HISS gives an O vacancy with added NH near the interface of Al2O3 on Al0.25Ga0.75N(0001) (depth 0.8 Å in a-Al2O3 from interface 1 with the Ga face (0001) of Al0.25Ga0.75N) (remark: one site in one model; shallow levels aren't counted) a stable charge with the Fermi level at the VBM of Al0.25Ga0.75N of 2 e and a stable charge with the Fermi level at the CBM of Al0.25Ga0.75N of 0.00 e.
HSE predicts that a substitutional S impurity at the O site neighboring a Si vacancy in α-quartz O2Si (charge -1, spin 1/2, about C1 symmetry, nucleus: O with 2 Si at 1.61 to 1.65 Å, 4.6 Å from the atom with the most spin) (remark: this charge is never the stable one) has an isotropic ¹⁷O hyperfine coupling a of -3.68 MHz, an axial ¹⁷O hyperfine coupling b (A∥ = a + 2b) of -2.12 MHz, a quadrupole coupling eQVzz/h of ¹⁷O of -5.34 MHz, a field-gradient asymmetry η of 0.28, a net spin on the atom (in its Voronoi cell) of 0.011 electrons and a net p spin on the atom (in its PAW sphere) of 0.009 electrons.
HSE predicts that interstitial H near the interface of Hf0.5Zr0.5O2/SiO2 on Si(001) (2.3 Å into the amorphous Hf0.5Zr0.5O2 from interface 2, the first interface of SiO2 with Hf0.5Zr0.5O2, bonded to 1 O at charge +1, bonded to 2 Hf at charge -1) (remark: one site in one model; one charge is only metastable; the glass itself may hold the carrier; includes a wider rearrangement of the stack; the H stays a proton, with its electrons on the stack's own atoms; not converged with the cell's size; this method missed its lab check) has a transition level above valence band of Si (+1/0) of 1.83 eV, a transition level below conduction band of Si (+1/0) of -0.70 eV, a transition level above valence band of amorphous SiO2 (+1/0) of 5.30 eV, a transition level below conduction band of amorphous SiO2 (+1/0) of 2.17 eV, a transition level above valence band of amorphous Hf0.5Zr0.5O2 (+1/0) of 4.97 eV and a transition level below conduction band of amorphous Hf0.5Zr0.5O2 (+1/0) of 0.34 eV.
PBEsol ΔSCF on r²SCAN+rVV10 geometries predicts that a Si atom (bonded to 2 H and 2 N, and to 2 Ru of the surface) of intact adsorbed SiH2(NHtBu)2 on Ru(0001) surface with a monolayer of hydrogen adsorbed at fcc hollow sites (surface coverage 0.63 nm⁻²) (remark: not checked against measurements; at best metastable, as a reacted form is lower) has a core-level Si 2p3/2 binding-energy shift (relative to Si bonded to 2 H and 2 N in gaseous SiH2(NHtBu)2, after adding the adsorbate-free surface's work function) of -0.50 eV.
r²SCAN+rVV10 on rescaled PBEsol geometries predicts that the A step (close-packed, with a square microfacet) on the Ti-ended (111) surface of NTi in Fm-3m ((223) vicinal model, 12.0 Å terrace width, non-reconstructed one-layer step, energetically preferred edge termination in PBEsol halfway between the chemical potential limits, 3-coordinate N as its lowest-coordinated atom, nitrogen surplus of 1.3 atoms per edge repeat referenced to crystal and terraces) (remark: run without spin, though a magnetic state lies lower; such dipoles came out smaller than the few measured ones) has a step dipole moment per period (positive if it lowers the work function) of 0.401 D.
r²SCAN gives a substitutional P impurity at the N site neighboring a native N interstitial in GaN (charge -1, C1 symmetry, atom: the defect's N, with 1 P and 3 Ga as neighbours) a single-atom (Einstein) wavenumber (stiffest axis, with all other atoms held) of 850 cm-1, a single-atom (Einstein) wavenumber (middle axis, with all other atoms held) of 653 cm-1 and a single-atom (Einstein) wavenumber (softest axis, with all other atoms held) of 414 cm-1.
DLPNO-CCSD(T)/CBS//B3LYP-D4 plus ωB97M-V/SMD solvation gives the aqueous oxidation of the Si-Si bond of SiF3-SiH2BH3⁻ (a cluster model of boron-doped silicon) by HO2⁻ (3 further explicit waters, etchant at 1 mol/L, multistep oxidation) (remark: this method missed its lab check; the change with temperature is unreliable; continuum solvation is poor at so high a charge) a log10 of the Eyring rate per bond in s⁻¹ (80 °C, 1 mol/L of etchant) of 7.3.
r²SCAN predicts that an O atom (bonded to 2 In and 2 Zn; 2.74 Å from the defect) at an O vacancy holding two H (charge 0; as two H on metals; the missing O was bonded to 2 In and 1 Zn; nearest metals Zn at 1.8 Å, In at 1.9 Å, In at 2.4 Å, In at 3.1 Å and Zn at 3.6 Å) in amorphous In-Zn-O with In:Zn = 1:2 (remark: not checked against measurements; a learned potential made the glass; with the core hole its sign may differ) has an initial-state O 1s binding-energy shift (relative to its element's mean in the defect-free film) of 0.25 eV and an initial-state O 1s binding-energy shift (relative to the same atom without the defect) of 0.08 eV.
r²SCAN predicts that nitrogen grain-boundary diffusion along the CSL Σ5 (210)[001] symmetric tilt boundary in face-centred cubic copper (remark: this method missed its lab check) has a segregation energy from its most stable site in bulk Cu (negative if bound) of -0.78 eV.
GGA-PBEsol gives wurtzite ZnO with Ca on 25% of the cation sites ((0001) film at +2% biaxial strain, one quasi-random Zn36Ca12O48 cell, uniform polarization reversal through the layered hexagonal structure) (remark: not checked against measurements) a switching barrier of 99.4 meV per formula unit, an energy of the reversed state relative to the start, with the dopants left in place of 3.9 meV per formula unit and a spontaneous polarization (half the charge switched along c) of 61.5 μC/cm².
GGA-PBEsol predicts that the band of the Si-N stretch of NH2 bonded to Si (mixed with the bend of NH bonded to two Si; motion of the slab's own bonds; 2 modes per cell) at the reacting site after the step N-HfCl3* + NH3 → N-HfCl2(NH2)* + HCl (earlier: HfCl4 binds at N-H and loses Cl as HCl) on (0001) face of beta-Si3N4 carrying 6.0 NH2 sites and 6.0 NH sites per nm² (simulation cell of 1.5 nm²) (remark: such values missed their lab check in r2SCAN+rVV10; the product may have lower forms) has a harmonic wavenumber (intensity-weighted mean) of 832 cm-1.
r²SCAN predicts that an O atom (bonded to 1 In, 1 Ga and 1 Zn; 2.59 Å from the defect) at interstitial H (charge -1; as H on metal; nearest metals In at 1.8 Å, In at 2.1 Å, Zn at 2.2 Å, Zn at 2.4 Å and Zn at 3.2 Å) in a-InGaZnO (In:Ga:Zn = 1:1:4) (remark: not checked against measurements; a learned potential made the glass; usually not the lowest form at this charge; without the cell's charged background, about 0.2 eV higher per unit of positive charge; with the core hole its sign may differ) has an initial-state O 1s binding-energy shift (relative to its element's mean in the defect-free film) of -0.05 eV and an initial-state O 1s binding-energy shift (relative to the same atom without the defect) of -0.27 eV.
GGA-PBEsol predicts that a 6-atom Mg cluster on bare Ge(100), with buckled dimers (p(2×2)) (lowest form found, unreacted with the surface) (remark: the same calculation in r2SCAN+rVV10 missed its lab check; an atom lies within the surface; may include a change of the surface itself; a larger cell may hold a lower, longer shape; rests on an intact structure that is metastable against reacting with the surface; the flat form isn't level) has an energy to detach one atom as an isolated adatom of -0.09 eV.
r²SCAN molecular dynamics gives one impact of a neutral 50 eV Ar atom on O/Mo(110) (2×1), θ = 0.5 ML, threefold-hollow adsorption (normal-incidence trajectory aimed 0.1 Å off the highest atom (O), 0.10 Å from O at height 1.1 Å above the top and 1.65 Å from top-level Mo, slab at 0 K, at the moment the force on the projectile is greatest) (remark: one trajectory, not a mean) a force on the projectile of 47.3 eV/Å, a distance from the projectile to the nearest O atom of 1.21 Å, a depth of the projectile (below the host's highest atom, negative above it) of -1.99 Å and a kinetic energy of the projectile of 23.09 eV.
rev-vdW-DF2 gives the reaction Rh(acac)(cod)* → Rh(cyclo[CCH2CH2CHCHCH2CH2CH])(acac)* + H* on Rh(211) precovered with 5.6 CH3 per nm² (1.78 nm² cell, acac: acetylacetonate, cod: 1,5-cyclooctadiene) (remark: this method missed its lab check on clean surfaces' barriers; the clean surface was searched harder than the layer; it binds differently on the clean surface) an energy of the transition state less that on the clean surface, both relative to the gas of 2.67 eV.
r²SCAN gives a Zn atom (bonded to 4 O; 3.65 Å from the defect) at an O vacancy with one H 3.1 Å away (charge -1; as H on metal; the missing O was bonded to 3 Ga; the metals nearest to the vacant site are Ga at 1.6 Å, Ga at 2.3 Å, Ga at 2.6 Å, Ga at 3.0 Å and Zn at 3.2 Å) in amorphous In-Ga-Zn oxide (In:Ga:Zn = 1:4:1) (remark: not checked against measurements; a learned potential made the glass; it may ionize in a larger cell; metals trap two of the electrons, and in HSE06 such forms are almost never as stable as charge +1; includes a lasting rearrangement of the glass; without the cell's charged background, about 0.2 eV higher per unit of positive charge; with the core hole its sign may differ) an initial-state Zn 1s binding-energy shift (relative to its element's mean in the defect-free film) of 0.12 eV and an initial-state Zn 1s binding-energy shift (relative to the same atom without the defect) of -0.06 eV.
LDA gives a parallel bilayer of MgBr2 on SnSe2 in AbC BcA stacking (sites lettered from the bottom, anions in capitals, strained to a common lattice) (remark: not checked against measurements) a valence band maximum relative to the vacuum above of -5.966 eV and a conduction band minimum relative to the vacuum above of -5.307 eV.
rev-vdW-DF2 predicts that atomic Cl adsorbed on Si-terminated IrSi(011) (axes b < a < c) precovered with 5.1 F per nm² (A = 1.57 nm²) (remark: this method missed its lab check on clean surfaces) has an adsorption energy (negative if bound) of -2.84 eV and a change in adsorption energy from the clean surface (positive if weaker) of 0.81 eV.
ωB97X-D3(BJ) gives gaseous CrCp(NH2)⁺ (quartet, cation of: amido(cyclopentadienyl)chromium) a Hirshfeld charge on the Cr atom of 0.74 e, a Hirshfeld charge on the cyclopentadienyl ligand of 0.30 e, a Hirshfeld charge on the amido ligand of -0.04 e, a Hirshfeld spin population on the Cr atom of 3.06, a Hirshfeld spin population on the cyclopentadienyl ligand of 0.00 and a Hirshfeld spin population on the amido ligand of -0.06.
TASK gives a single oxygen vacancy with 2 extra H near the amorphous HfO2/amorphous SiO2 heterointerface (model 2) (1.0 angstroms inside the HfO2 (amorphous) from interface 1) (remark: one site in one model; the passivant doesn't stay bonded at the defect; a nearby site is lower; a lower state of another sort isn't counted; the same calculation in HSE06 missed its lab check) a transition level above valence band of amorphous HfO2 (+4/+2) of 2.40 eV.
HISS gives La on Zr's site next to a vacancy of O in HfZrO4 in Pc (on the O site with 1 Hf + 2 Zr neighbours at a mean 2.11 Å, net spin 1 μB at charge 0 and 0 μB at charge -1) (remark: the host also self-traps holes; such values missed their lab check) an emission width at 0 K (hole capture at charge -1) of 0.50 eV.
ωB97M-V/C-PCM//B3LYP-D4 predicts that SiH3-SiH3 + H2O in water, Si-Si bond cleavage (cluster model of silicon) (associative reaction in pure water with 4 more waters included explicitly) (remark: this method missed its lab check) has a Gibbs energy of the reactant complex relative to the separated reactants (25 °C) of 29.0 kJ/mol, a Gibbs energy of the first intermediate relative to the separated reactants (adduct, 25 °C) of 127.9 kJ/mol, a Gibbs energy of the second transition state relative to the separated reactants (Si-Si breaks, 25 °C) of 140.3 kJ/mol, a Gibbs energy of the second intermediate relative to the separated reactants (with the bond broken and a new group on the center, 25 °C) of 120.9 kJ/mol, a Gibbs energy of the third transition state relative to the separated reactants (2 H transfers, 25 °C) of 121.5 kJ/mol and a Gibbs energy of the product complex relative to the separated reactants (25 °C) of -54.0 kJ/mol.
r²SCAN gives a Zn atom (bonded to 5 O; 3.29 Å from the defect) at an O vacancy with one H 2.2 Å away (charge -1; as H on metal; the missing O was bonded to 2 In and 1 Zn; the metals nearest to the vacant site are In at 1.6 Å, Zn at 1.7 Å, In at 2.4 Å, Ga at 3.3 Å and In at 3.5 Å) in a-InGaZnO (In:Ga:Zn = 3:1:1) (remark: such values missed their lab check; a learned potential made the glass; it may ionize in a larger cell; metals trap two of the electrons, and in HSE06 such forms are almost never as stable as charge +1) a quadrupole coupling C_Q of ⁶⁷Zn of 18.6 MHz and a field-gradient asymmetry η of 0.42.
r²SCAN with HSE06 band edges gives a substitutional Ba impurity at the Ta site in ferroelectric LiO3Ta in R3c (remark: a further charge may be stable) a highest stable charge of 3 e and a lowest stable charge of -3 e.
DD-RSH-CAM predicts that a substitutional Ba impurity at the Te site in alpha-O2Te in P4_12_12 has a distance from the Ba atom to its nearest neighbour, O (charge 0) of 2.51 Å, a displacement of the Ba atom from the lattice site (charge 0) of 0.67 Å, a distance from the Ba atom to its nearest neighbour, O (charge -2) of 2.52 Å and a displacement of the Ba atom from the lattice site (charge -2) of 0.67 Å.
LDA on r²SCAN+rVV10 geometries predicts that a shorted capacitor of polar (Pca21) Hf0.5Zr0.5O2 (001) on Ti-ended TiN(111) and under Ir(111) (8 cation planes thick, ordered alloy, rock-salt TiN and fcc Ir strained to fit the film, abrupt single-domain model, polarization counted from cubic fluorite, polarized toward the top interface) (remark: not checked against measurements; the top electrode is strained by up to 6.9%) has an out-of-plane electric field in the film (negative if it opposes the polarization) of 9.2 MV/cm.
HSE06//r²SCAN+rVV10 predicts that the reaction H(g) → H(surface) on hexagonal 4H-SiC(11-20), initially bare, with H adsorbed at 3.7 per nm² (cell area 1.07 nm²) (remark: r2SCAN+rVV10 missed its lab check on metals) has a mean reaction energy (from zero up to this coverage) of -3.55 eV.
vdW-DF2 gives (benzene)(1,3-cyclohexadiene)ruthenium adsorbed on bare θ-TaN(0001), ending in Ta (1.12 intact molecules per nm²) (remark: the same calculation in r2SCAN+rVV10 missed its lab check; partly dissociated, with a bond stretched by over 18%; the surface is metastable, as it has a lower form) an adsorption energy (negative if bound) of -3.07 eV.
r²SCAN predicts that a Ga atom (bonded to 5 O; to 4 O without the defect; 2.84 Å from the defect) at an O vacancy (charge 0; the missing O was bonded to 3 Ga; nearest metals Ga at 1.4 Å, Ga at 1.5 Å, Ga at 2.8 Å, Ga at 3.2 Å and Ga at 3.3 Å) in Ga2O3 in the amorphous state (remark: not checked against measurements; a learned potential made the glass; with the core hole its sign may differ) has an initial-state Ga 1s binding-energy shift (relative to its element's mean in the defect-free film) of 0.20 eV and an initial-state Ga 1s binding-energy shift (relative to the same atom without the defect) of 0.09 eV.
LAK on r²SCAN geometries predicts that the metal atom (of those within 4 Å) whose 1s level changes most at interstitial H (charge +1) in amorphous InGaZnO4 of low density (4.75 g/cm³) (remark: such values missed their lab check; a learned potential made the glass; some sites aren't minima in HSE06; some sites include a lasting rearrangement of the glass) has a size of the quadrupole coupling C_Q of ⁶⁷Zn (mean over 12 sites where that is Zn) of 36.8 MHz, a size of the quadrupole coupling C_Q of ⁶⁷Zn (lowest of 12 sites where that is Zn) of 9.4 MHz, a size of the quadrupole coupling C_Q of ⁶⁷Zn (highest of 12 sites where that is Zn) of 56.5 MHz, a scatter (1σ) of the size of the quadrupole coupling C_Q of ⁶⁷Zn (over 12 sites where that is Zn) of 16.9 MHz and a size of the quadrupole coupling C_Q of ⁶⁷Zn (mean over the 5 sites where it's bonded to 3 O) of 50.8 MHz.
optB86b-vdW gives a ZrSSe (Se-Zr-S from the bottom) on SnSe2 bilayer with the top layer displaced halfway from the AbC AbC toward the AbC BcA stacking (site order bottom to top, uppercase = anion, coherently strained layers) (remark: not checked against measurements) an electrostatic potential step (vacuum above minus below) of 47.4 mV.
HSE predicts that a Si vacancy near the SiO2 interface with fully relaxed (001)-oriented Si0.25Ge0.75 (at a depth of 0.2 Å in amorphous SiO2 from interface 1, with 2 O and 2 Si nearest neighbors) (remark: one site in one model; the defect moves or rebonds away from this site) has a net spin moment (charge state -1) of 1 μB, a shortest distance across the vacancy, O-Si (charge state -1) of 1.61 Å and a largest Hirshfeld spin of one atom, on Si (charge state -1) of 0.53 μB.